{"formula": "gaseous WBr6", "case": "name: tungsten hexabromide", "xc": "r2SCAN-D4//ωB97X-D3(BJ)", "remark": "not checked against measurements", "IP_vert [eV]": 9.40, "adiabatic IP (cation undergoes rearrangement) [eV]": 9.10, "vertical electron affinity [eV]": 3.68, "EA (adiabatic) [eV]": 3.90, "VDE of the anion [eV]": 3.87}
{"formula": "tetragonal Hf0.5Zr0.5O2:Si (P42/nmc, Si at 6.25% of cations)", "case": "-1% biaxial strain relative to the polar phase's (001) plane, lowest-energy orientation for this phase, one Hf15Zr15Si2O64 SQS cell", "xc": "r2SCAN", "remark": "the same calculation in r2SCAN+rVV10 missed its lab check; the monoclinic phase is strongly distorted; the tetragonal cell is distorted, and is tetragonal only on average", "total energy minus that of the monoclinic film [meV per formula unit]": 1.0}
{"formula": "amorphous ternary oxide containing indium and gallium in a mole ratio of 2 to 1", "case": "In atom (bonded to 6 O at 2.05 to 2.60 Å), non-defective cell, melt-quench realization 2", "xc": "HSE06 on r2SCAN geometries", "remark": "such values missed their lab check, which had only other elements; a learned potential made the glass", "nuclear quadrupole interaction constant C_Q(¹¹⁵In) [MHz]": -371}
{"formula": "α-quartz SiO2", "case": "defect pair of F at an interstitial site and H at an interstitial site, charge -1, spin 1/2, about C1 symmetry, nucleus: O with 2 Si at 1.57 to 1.68 Å, 2.43 Å from the atom with the most spin", "xc": "HSE06", "remark": "this charge is never the stable one", "¹⁷O isotropic hyperfine coupling constant [MHz]": -6.90, "¹⁷O anisotropic HFCC A_aniso (A∥ = A_iso + 2A_aniso) [MHz]": -7.99, "e²qQ/h for ¹⁷O [MHz]": -5.29, "EFG asymmetry (Vxx − Vyy)/Vzz": 0.73, "site spin magnetisation (Voronoi-cell integration) [electrons]": 0.042, "net s-electron spin within the atom's projector augmented-wave sphere [electrons]": 0.001}
{"formula": "α-Al2O3", "xc": "PBEsol", "on-site IFC of Al (softest axis) [eV/Å²]": 19.0, "on-site IFC of Al (intermediate axis) [eV/Å²]": 21.7, "Al self-force constant along the stiffest principal axis [eV/Å²]": 21.7}
{"formula": "Al-terminated CsCl-type NiAl(100) with a flat, clean surface", "case": "131 Å² surface cell", "xc": "LAK + Boltzmann transport", "remark": "the same calculation in r2SCAN missed its lab check on pure metals", "fraction of drift momentum lost in surface scattering, 1 - p (0 if specular)": 0.021, "(ρ − ρ_bulk)·d per surface of a thick film [μΩ cm nm]": 0.24, "complement of the specularity parameter, 1 - p, before structural relaxation (0 for specular scattering)": 0.016, "excess resistivity × film thickness per surface, thick-film limit, assuming completely diffuse surface scattering [μΩ cm nm]": 11.29}
{"formula": "S-doped (11-21)[1-100] symmetric tilt grain boundary in hcp Ru", "case": "sitting substitutionally on Ru positions, solute excess counted as 4.77 solute atoms per nm²", "xc": "LAK + Landauer transport", "remark": "the same calculation in r2SCAN missed its lab check on pure metals' clean boundaries; may not be converged", "solute-induced increase in specific grain boundary resistance [fΩ m²]": 0.437, "RA [fΩ m²]": 0.835, "mean probability of electron backscattering at the interface [%]": 56.8, "conductance per area from the Landauer formula [×10¹⁵ S/m²]": 0.6802}
{"formula": "MgO", "case": "Pt at an interstitial site", "xc": "DD-RSH-CAM", "remark": "a lower state may be missing; a charge may not be stable; this method missed its lab check on levels", "emission FWHM at 300 K for electron capture in charge state +1 [eV]": 0.82}
{"formula": "amorphous InGaZnO4 of low density (5.53 g/cm³)", "case": "O atom (bonded to 1 In, 2 Ga and 1 Zn at 1.90 to 2.17 Å) (the lower in coupling of 2 such), defect-free, quenched sample 5", "xc": "r2SCAN with semicore states", "remark": "such values missed their lab check; a learned potential made the glass", "¹⁷O quadrupole coupling constant (C_Q) [MHz]": -2.29}
{"formula": "Lu3Ge4", "sg": "No. 63", "case": "crystal structure from r²SCAN, cell edges a, b, c in order of increasing length", "xc": "LAK", "vF (Fermi-surface average) [×10⁵ m/s]": 6.43}
{"formula": "the gas-phase dissociation GeH2Cl⁻ → GeHCl + H⁻", "xc": "ωB97M-V//ωB97X-D3(BJ)", "remark": "not checked against measurements", "0 K dissociation energy [eV]": 3.41}
{"formula": "the gas-phase reaction Ta(NMe2)5 + H2 → TaH(NMe2)4 + HNMe2", "xc": "transition-state theory on ωB97M(2)//PBE0-D3(BJ)", "remark": "not checked against measurements", "lg(k′/s⁻¹) at 200 °C and 100 Pa coreactant partial pressure, pseudo-first-order": -6.1, "lg(k′/s⁻¹) at 300 °C and 100 Pa coreactant partial pressure, pseudo-first-order": -4.4, "lg(k′/s⁻¹) at 400 °C and 100 Pa coreactant partial pressure, pseudo-first-order": -3.2}
{"formula": "amorphous organosilicate dielectric (SiCOH) containing one -CH3 group per silicon atom (simulated as Si22C22O33H66)", "case": "one H2O molecule, at the limiting aperture of a single model cell, centered 1.9 Å from the closest atom of the undeformed glass, with a nearest contact of 1.97 Å from diffusant H to network H", "xc": "transition-state theory on r2SCAN+rVV10", "remark": "not checked against measurements; the glass is a bond-switching model; may hold only below about 10^4 Pa; a lower path may be missing; uncertain by an order of magnitude or more; a real film may be far more permeable", "base-10 logarithm of the gas permeability of that cell in mol/(m·s·Pa) at 25 °C in the dilute limit": -11.6}
{"formula": "BaTiO3-based perovskite alloy with 1 Al on the Ti sublattice and 1 F on the O sublattice per 8 formula units", "case": "lowest-energy arrangement identified, zero stress, space group Cm (No. 8)", "xc": "r2SCAN+rVV10", "remark": "not checked against measurements", "computed band gap [eV]": 2.23}
{"formula": "AlRu", "sg": "No. 221", "case": "under uniaxial tension along [221], all other stress components relaxed", "xc": "r2SCAN", "remark": "run without spin, though a magnetic state lies lower at the highest stress; past the first instability in r2SCAN", "shortest Ru–Al bond length at peak stress among bonds present in the unstrained crystal [Å]": 2.52, "longest Ru-Al distance at maximum stress among pairs that are neighbours in the undeformed lattice [Å]": 3.03, "shortest interatomic distance d(Ru–Ru) at the highest stress for pairs that were neighbours before straining [Å]": 2.97, "longest Ru–Ru bond length at peak stress (bonds as defined in the unstrained crystal) [Å]": 3.15, "shortest interatomic distance d(Al–Al) at the highest stress for pairs that were neighbours before straining [Å]": 2.97, "longest Al–Al bond length at peak stress (bonds as defined in the unstrained crystal) [Å]": 3.15}
{"formula": "clean TiC (100) facet", "case": "reaction SiMe3(NMe2) → SiMe3* + NMe2* (SiMe3(NMe2) = (dimethylamino)trimethylsilane), A = 1.21 nm² per cell", "xc": "r2SCAN+rVV10", "dTS(Si–N) of the bond cleaved in the reaction [Å]": 2.00, "lower bound on ν_imag of the transition state [1/cm]": 121, "ΔZPE‡ relative to the separated reactants [eV]": 0.08}
{"formula": "a 2-atom W cluster on Cu(111)", "case": "lowest flat-lying form", "xc": "r2SCAN+rVV10", "d_min(W-W) in the cluster [Å]": 2.17, "shortest distance to a surface Cu atom [Å]": 2.49, "Bader charge transfer from the cluster to the support (positive when the cluster loses electrons) [e]": 0.43, "cluster-projected net spin moment, Hirshfeld scheme [μB]": 0.0, "adhesion energy relative to the free cluster frozen in its supported geometry (positive = bound) [eV]": 5.47}
{"formula": "an adlayer of atomic P on Rh(211)", "case": "1.07 nm² cell", "xc": "rev-vdW-DF2", "remark": "the surface itself rearranges", "work function of the adsorbate-covered surface at 16.9 per nm² [eV]": 4.96, "average net Bader charge on each adsorbate at 16.9 nm^-2 [e]": 0.08}
{"formula": "diamond cubic Si", "sg": "Fd-3m", "case": "B on Si's site next to Zn on Si's site, in its lowest form at each charge", "xc": "r2SCAN", "remark": "the pair may not be bound", "E(-1/-2) - E_VBM [eV]": 0.58, "pressure derivative of the (-1/-2) level position above the valence-band maximum [meV/GPa]": -30, "linear pressure coefficient of E_CBM − ε(-1/-2) [meV/GPa]": 13}
{"formula": "TiN(111), with a full layer of O in the places of the next N, and H on one O in three", "case": "C atom (in C4H8O; bonded to 3 H and C) of reacted butanal (turned into C4H9O2 (with OH from the slab, on Ti)), coverage 1.08 per nm²", "xc": "r2SCAN ΔSCF on r2SCAN+rVV10 geometries", "remark": "its lab check passed, but had no case like this; an idealized termination; other products may be lower; the hole is probably overscreened in this small cell", "C 1s BE (vs. EF, one-point calibration to experiment) [eV]": 285.62}
{"formula": "VSi2", "sg": "No. 180", "case": "(11-22) surface, outer planes as cut: VSi2/VSi2/VSi/Si at depths of 0.0/0.3/1.5/1.6 Å", "xc": "r2SCAN+rVV10//rev-vdW-DF2", "remark": "not checked against measurements", "surface energy [J m-2]": 2.56}
{"formula": "the reaction Al(CH3CH(CH2)CH3)3* + CuI* → Al(CH3CH(CH2)CH3)3I* + Cu* on Al-terminated θ-CuAl2(001)", "xc": "harmonic transition-state theory on optB88-vdW//rev-vdW-DF2", "remark": "the same calculation in rev-vdW-DF2 missed its lab check on barriers; the surface itself rearranges; only an estimate, as no saddle converged; further bonds break past the saddle", "log10 of the reverse rate coefficient in s⁻¹ per surface site at 300 °C, for unit coverages of the reacting species": 0.2}
{"formula": "gaseous ZrFCl2", "case": "name: dichlorofluorozirconium", "xc": "ωB97M-V//ωB97X-D3(BJ)", "IP_vert [eV]": 8.13}
{"formula": "amorphous ternary oxide containing indium and zinc in a mole ratio of 1 to 1", "case": "O atom (bonded to 1 In and 2 Zn at 1.93 to 2.04 Å), non-defective cell, melt-quench realization 4", "xc": "LAK on r2SCAN geometries", "remark": "such values missed their lab check; a learned potential made the glass", "¹⁷O quadrupole coupling constant (C_Q) [MHz]": 3.52}